Computed values

crystal & space group & theory & remark & result \\
\hline
trigonal Ba$_3$S$_2$Se & P$\bar{3}$m1 & TASK & - & directionally averaged hole effective mass (harmonic mean) 0.797 m_e \\
monoclinic CsLiAgCl$_2$I & P2$_1$ & DFT (PBEsol) & doubtful & directionally averaged hole effective mass (harmonic mean) 1.763 m_e \\
orthorhombic KLi$_2$F$_3$ & Immm & r2SCAN meta-GGA & doubtful & directionally averaged hole effective mass (harmonic mean) 2.388 m_e \\
tetragonal ordered In$_{0.2}$Ga$_{0.4}$Al$_{0.4}$Sb & I$\bar{4}$m2 & TASK & - & directionally averaged hole effective mass (harmonic mean) 0.149 m_e \\
monoclinic ordered AuAlSe$_{1.5}$Te$_{0.5}$ & C2 & DFT (PBEsol) & doubtful & directionally averaged hole effective mass (harmonic mean) 0.590 m_e \\
Al4NP2As & P-4m2 & MGGAC & doubtful & directionally averaged hole effective mass (harmonic mean) 0.418 m_e \\
cubic CaHg$_3$F$_8$ & Pm$\bar{3}$m & mBJ & doubtful & directionally averaged hole effective mass (harmonic mean) 3.247 m_e \\
monoclinic LiCdGaTe$_3$ & Cm & DFT-LDA & - & directionally averaged hole effective mass (harmonic mean) 0.272 m_e \\
tetragonal BaCdTe$_2$ & I$\bar{4}$m2 & SCAN+rVV10 & - & directionally averaged hole effective mass (harmonic mean) 0.266 m_e \\
SrCaSb2O4Cl2 & Amm2 & DFT (PBEsol) & doubtful & directionally averaged hole effective mass (harmonic mean) 2.348 m_e \\
tetragonal Zn$_3$SnSe$_4$ & I$\bar{4}$2m & AM05 & - & directionally averaged hole effective mass (harmonic mean) 0.627 m_e \\
Cs2PtP2 & Cmcm & DFT (PBEsol) & doubtful & directionally averaged hole effective mass (harmonic mean) 0.503 m_e \\
ZnLuGaSe2STe & P1 & TASK & - & directionally averaged hole effective mass (harmonic mean) 0.545 m_e \\
orthorhombic ordered Mg$_{0.25}$Cd$_{0.5}$Hg$_{0.25}$S & Amm2 & r2SCAN+D3(BJ) & - & directionally averaged hole effective mass (harmonic mean) 0.375 m_e \\
Sb4SeTe5 & R-3m & r2SCAN+rVV10 & doubtful: the gap is so narrow that the bands may be inverted & directionally averaged hole effective mass (harmonic mean) 0.079 m_e \\
cubic Cs$_2$PbZnF$_6$ & Fm$\bar{3}$m & r2SCAN meta-GGA & - & directionally averaged hole effective mass (harmonic mean) 0.874 m_e \\
orthorhombic BaIn$_2$S$_2$Se$_2$ & Cccm & DFT (PBEsol) & - & directionally averaged hole effective mass (harmonic mean) 0.631 m_e; G$_H$ 16.63 GPa; E$_{Hill}$ 42.25 GPa; Poisson's ratio ν$_H$ in the Hill approximation 0.270; polycrystalline longitudinal elastic wave velocity v$_l$ 3.311 km s⁻¹ \\
monoclinic CdMgZnS$_3$ & Cc & DFT (PBEsol) & - & directionally averaged hole effective mass (harmonic mean) 0.434 m_e; G$_H$ 22.00 GPa; E$_{Hill}$ 59.31 GPa; highest Γ-point phonon frequency of the simulation cell 346.8 cm^-1; enthalpy of mixing ΔH$_{mix}$ from the Cc end members CdZn$_2$S$_3$ and CdMg$_2$S$_3$ 3.399 meV atom⁻¹; Poisson's ratio ν$_H$ in the Hill approximation 0.348 \\
monoclinic LaHSe$_2$ & P2$_1$/m & PBEsol+D3(BJ) & doubtful & directionally averaged hole effective mass (harmonic mean) 0.565 m_e \\
rhombohedral La$_2$TiInO$_6$ & R$\bar{3}$ & MS-PBEl & - & directionally averaged hole effective mass (harmonic mean) 5.513 m_e; largest local spin magnetic moment μ$_{spin}$ 0.790 Bohr magnetons \\
trigonal ordered W$_{0.5}$Mo$_{0.5}$S$_{1.75}$Se$_{0.25}$ & P3m1 & optB88-vdW & - & directionally averaged hole effective mass (harmonic mean) 0.999 m_e \\
Al5P3As2 & Imm2 & r2SCAN+D3(BJ) & - & directionally averaged hole effective mass (harmonic mean) 0.371 m_e \\
monoclinic InAlO$_3$ & C2/m & r2SCAN+D3(BJ) & doubtful & directionally averaged hole effective mass (harmonic mean) 2.397 m_e \\
orthorhombic ordered MgS$_{0.25}$Se$_{0.25}$Te$_{0.5}$ & Amm2 & r2SCAN meta-GGA & doubtful & directionally averaged hole effective mass (harmonic mean) 0.557 m_e \\
rhombohedral In$_2$ScAlO$_6$ & R$\bar{3}$ & r2SCAN meta-GGA & - & directionally averaged hole effective mass (harmonic mean) 2.139 m_e \\
tetragonal ordered K$_{0.5}$Cs$_{0.5}$MgAs & P4mm & rMGGAC & - & directionally averaged hole effective mass (harmonic mean) 0.739 m_e \\
tetragonal Rb$_2$TeO$_4$ (rubidium tellurate) & I4/mmm & DFT (PBEsol) & - & directionally averaged hole effective mass (harmonic mean) 2.274 m_e; G$_H$ 35.60 GPa; E$_{Hill}$ 88.89 GPa; C$_{11}$ 181.4 GPa; C$_{12}$ 26.86 GPa \\
rhombohedral RbIrS$_2$ & R$\bar{3}$m & LDA+SOC & - & directionally averaged hole effective mass (harmonic mean) 0.907 m_e \\
Sr2LiO2Br & R-3m & r2SCAN+D4 & doubtful & directionally averaged hole effective mass (harmonic mean) 3.632 m_e \\
tetragonal AgZnVO$_4$ & I$\bar{4}$ & r2SCAN+rVV10 & doubtful & directionally averaged hole effective mass (harmonic mean) 5.489 m_e \\
Rb2PoBr6 & I4/m & r2SCAN meta-GGA & - & directionally averaged hole effective mass (harmonic mean) 1.631 m_e \\
rhombohedral Li$_2$ScO$_6$Cl & R$\bar{3}$ & SCAN+rVV10 & - & directionally averaged hole effective mass (harmonic mean) 2.245 m_e \\